Calculated properties

the strontium iodide (010) surface in Pbca, no. 61 (15.2 Å film) was studied in HSE06, where its CBM depth below vacuum equals 2.57 eV.